DFT results

Task: estimate the DFT-r2SCAN result for La₂Ni₄PdSi₃ (lanthanum nickel palladium silicide) [P-4m2].
Answer: electrons per atom (filled shells, Pd 4d) 9.3, band centre from the Fermi level (filled shells, Pd 4d) -3.35 eV, electrons per atom (filled shells, Si 3p) 3.0 and band centre from the Fermi level (filled shells, Si 3p) -3.25 eV

Q: What does DFT-r2SCAN give for Ca₆AsN₂Br₃ [C2/m]?
A: The electrons per atom (filled shells, As 4s) is 1.7, the band centre from the valence band top (filled shells, As 4s) is -8.83 eV, the electrons per atom (filled shells, As 4p) is 5.0, the band centre from the valence band top (filled shells, As 4p) is -0.56 eV, the electrons per atom (filled shells, N 2p) is 4.9 and the band centre from the valence band top (filled shells, N 2p) is -0.80 eV.

Task: estimate the DFT-r2SCAN result for BaSr2Fe2N4 [Immm].
Answer: electrons per atom (filled shells, Ba 5p) 5.9, band centre from the valence band top (filled shells, Ba 5p) -12.93 eV, electrons per atom (filled shells, Fe 3d) 6.3, band centre from the valence band top (filled shells, Fe 3d) -2.48 eV, electrons per atom (filled shells, N 2p) 4.4 and band centre from the valence band top (filled shells, N 2p) -2.84 eV

Task: estimate the DFT-r2SCAN result for intermetallic SrLa₂YFe [P4/mmm].
Answer: electrons per atom (filled shells, La 5d) 2.5, band centre from the Fermi level (filled shells, La 5d) -1.25 eV, electrons per atom (filled shells, La 4f) 0.1, band centre from the Fermi level (filled shells, La 4f) -0.92 eV, electrons per atom (filled shells, Y 4d) 1.9 and band centre from the Fermi level (filled shells, Y 4d) -1.09 eV

Q: What does DFT-r2SCAN give for BaMg₂Si₂ (barium magnesium silicide) [I4/mmm]?
A: The electrons per atom (filled shells, Ba 5p) is 6.0, the band centre from the Fermi level (filled shells, Ba 5p) is -13.93 eV, the electrons per atom (filled shells, Si 3p) is 4.0 and the band centre from the Fermi level (filled shells, Si 3p) is -2.49 eV.

Q: What does DFT-r2SCAN give for Zr₆NS [R32]?
A: The electrons per atom (filled shells, Zr 4d) is 2.9, the band centre from the Fermi level (filled shells, Zr 4d) is -1.61 eV, the electrons per atom (filled shells, N 2p) is 4.1, the band centre from the Fermi level (filled shells, N 2p) is -4.77 eV, the electrons per atom (filled shells, S 3p) is 4.3 and the band centre from the Fermi level (filled shells, S 3p) is -5.90 eV.

Task: estimate the DFT-r2SCAN result for intermetallic Ba₂SrPt₂ [C2/m].
Answer: electrons per atom (filled shells, Ba 5p) 6.0, band centre from the Fermi level (filled shells, Ba 5p) -13.89 eV, electrons per atom (filled shells, Pt 5d) 9.5 and band centre from the Fermi level (filled shells, Pt 5d) -2.61 eV

Task: estimate the DFT-r2SCAN result for La₂MoO₆ (lanthanum molybdenum oxide) [I-42m].
Answer: electrons per atom (filled shells, La 5d) 1.1, band centre from the valence band top (filled shells, La 5d) -1.68 eV, electrons per atom (filled shells, La 4f) 0.2, band centre from the valence band top (filled shells, La 4f) -0.91 eV, electrons per atom (filled shells, Mo 4d) 3.4 and band centre from the valence band top (filled shells, Mo 4d) -3.88 eV

Q: What does DFT-r2SCAN give for intermetallic SrRh₂Sn₄ [Pnma]?
A: The electrons per atom (filled shells, Rh 4d) is 8.5, the band centre from the Fermi level (filled shells, Rh 4d) is -2.43 eV, the electrons per atom (filled shells, Sn 5s) is 1.5, the band centre from the Fermi level (filled shells, Sn 5s) is -7.43 eV, the electrons per atom (filled shells, Sn 5p) is 2.7 and the band centre from the Fermi level (filled shells, Sn 5p) is -3.04 eV.

Q: What does DFT-r2SCAN give for intermetallic Ti₅Ga₃Al [P6₃/mcm]?
A: The electrons per atom (filled shells, Ti 3d) is 3.0, the band centre from the Fermi level (filled shells, Ti 3d) is -1.42 eV, the electrons per atom (filled shells, Ga 4s) is 1.2, the band centre from the Fermi level (filled shells, Ga 4s) is -6.72 eV, the electrons per atom (filled shells, Ga 4p) is 2.5 and the band centre from the Fermi level (filled shells, Ga 4p) is -2.54 eV.

Task: estimate the DFT-r2SCAN result for PaRuPH [P4/nmm].
Answer: electrons per atom (filled shells, Pa 6d) 3.0, band centre from the Fermi level (filled shells, Pa 6d) -3.89 eV, electrons per atom (filled shells, Pa 5f) 1.7, band centre from the Fermi level (filled shells, Pa 5f) -1.61 eV, electrons per atom (filled shells, Ru 4d) 7.3 and band centre from the Fermi level (filled shells, Ru 4d) -3.16 eV

Task: estimate the DFT-r2SCAN result for CaCu₂F₁₁ (calcium copper fluoride) [I4/mcm].
Answer: electrons per atom (filled shells, Cu 3d) 8.6, band centre from the valence band top (filled shells, Cu 3d) -3.40 eV, electrons per atom (filled shells, F 2p) 5.5 and band centre from the valence band top (filled shells, F 2p) -1.74 eV

Task: estimate the DFT-r2SCAN result for SrSiS₃ [C2/m].
Answer: electrons per atom (filled shells, Si 3p) 2.2, electrons per atom (filled shells, S 3p) 4.9 and band centre from the valence band top (filled shells, S 3p) -2.13 eV

Q: What does DFT-r2SCAN give for intermetallic Sc₁₂Fe₆Bi [Im-3]?
A: The electrons per atom (filled shells, Sc 3d) is 1.9, the band centre from the Fermi level (filled shells, Sc 3d) is -1.46 eV, the electrons per atom (filled shells, Fe 3d) is 6.9, the band centre from the Fermi level (filled shells, Fe 3d) is -2.26 eV, the electrons per atom (filled shells, Bi 6s) is 1.7 and the band centre from the Fermi level (filled shells, Bi 6s) is -11.73 eV.

Q: What does r2SCAN+rVV10 give for γ-InSe [R3m]?
A: The electrons per atom (filled shells, In 5s) is 1.1, the band centre from the valence band top (filled shells, In 5s) is -5.68 eV, the electrons per atom (filled shells, In 5p) is 1.7, the electrons per atom (filled shells, Se 4p) is 4.5 and the band centre from the valence band top (filled shells, Se 4p) is -2.85 eV.

Task: estimate the r2SCAN+rVV10 result for CsCuIF [P3m1].
Answer: electrons per atom (filled shells, Cs 5p) 6.0, band centre from the valence band top (filled shells, Cs 5p) -8.24 eV, electrons per atom (filled shells, Cu 3d) 9.9, band centre from the valence band top (filled shells, Cu 3d) -1.04 eV, electrons per atom (filled shells, I 5p) 5.5 and band centre from the valence band top (filled shells, I 5p) -3.56 eV

Q: What does DFT-r2SCAN give for Rh₂CuSb (rhodium copper antimonide) [Fm-3m]?
A: The electrons per atom (filled shells, Sb 5p) is 3.2 and the band centre from the Fermi level (filled shells, Sb 5p) is -5.46 eV.

Q: What does r2SCAN+rVV10 give for CsRb₂HTe [P4/mmm]?
A: The electrons per atom (filled shells, Cs 5p) is 6.0, the band centre from the valence band top (filled shells, Cs 5p) is -8.45 eV, the electrons per atom (filled shells, Rb 4p) is 6.0, the band centre from the valence band top (filled shells, Rb 4p) is -11.40 eV, the electrons per atom (filled shells, H 1s) is 1.7 and the band centre from the valence band top (filled shells, H 1s) is -1.18 eV.

Q: What does r2SCAN+U give for GeVO4 [I-4]?
A: The electrons per atom (filled shells, O 2p) is 4.9 and the band centre from the valence band top (filled shells, O 2p) is -4.51 eV.

Q: What does r2SCAN+rVV10 give for C₆H₁₄F₄N₂O₂Zr [P-1]?
A: The electrons per atom (filled shells, C 2p) is 2.8, the band centre from the valence band top (filled shells, C 2p) is -4.69 eV, the electrons per atom (filled shells, O 2p) is 4.7, the band centre from the valence band top (filled shells, O 2p) is -3.24 eV, the electrons per atom (filled shells, F 2p) is 5.6 and the band centre from the valence band top (filled shells, F 2p) is -2.90 eV.

Task: estimate the r2SCAN+rVV10 result for Ba₂RuPtP (barium ruthenium platinum phosphide) [P4/nmm].
Answer: electrons per atom (filled shells, Ba 5p) 6.0, band centre from the Fermi level (filled shells, Ba 5p) -13.81 eV, electrons per atom (filled shells, Ru 4d) 7.6, band centre from the Fermi level (filled shells, Ru 4d) -2.86 eV, electrons per atom (filled shells, Pt 5d) 9.5 and band centre from the Fermi level (filled shells, Pt 5d) -2.93 eV

Task: estimate the DFT-r2SCAN result for La₂YMg₃Ir₂Pt [Amm2].
Answer: electrons per atom (filled shells, La 5d) 2.4, band centre from the Fermi level (filled shells, La 5d) -2.52 eV, electrons per atom (filled shells, La 4f) 0.2, band centre from the Fermi level (filled shells, La 4f) -1.91 eV, electrons per atom (filled shells, Y 4d) 2.1 and band centre from the Fermi level (filled shells, Y 4d) -2.47 eV

Task: estimate the r2SCAN+rVV10 result for SeS [C2].
Answer: electrons per atom (filled shells, Se 4p) 4.0, band centre from the valence band top (filled shells, Se 4p) -3.12 eV, electrons per atom (filled shells, S 3p) 4.2 and band centre from the valence band top (filled shells, S 3p) -3.62 eV

Task: estimate the r2SCAN+U result for Li₄V₂OF₇ [Cm].
Answer: electrons per atom (filled shells, V 3d) 3.3, band centre from the valence band top (filled shells, V 3d) -2.04 eV, electrons per atom (filled shells, O 2p) 5.1, band centre from the valence band top (filled shells, O 2p) -4.22 eV, electrons per atom (filled shells, F 2p) 5.7 and band centre from the valence band top (filled shells, F 2p) -6.61 eV